Crystal, Symmetry, Functional, Net moment [μB per atom]
Zn5CoO6, P3m1, DFT-PBE, 0.25